Compound, Symmetry, Case, Method, Result
Hg2STe, R3m, "(11-20) surface, 4.4 Å film", AM05, surface energy σ 0.17 J/m2
TaWN2, #187, "(11-20) surface plane, 8.7 Å film", rev-vdW-DF2, density of states within about 0.2 eV of the Fermi energy 0.339 states/eV per atom
BiVC2, P3m1, "sheet, 2 layers", rev-vdW-DF2, calculated band gap 0.00 eV
HfThSi2O8, #119, "(100) surface plane, 3.4 Å film", DFT-PBEsol, ionization potential 6.99 eV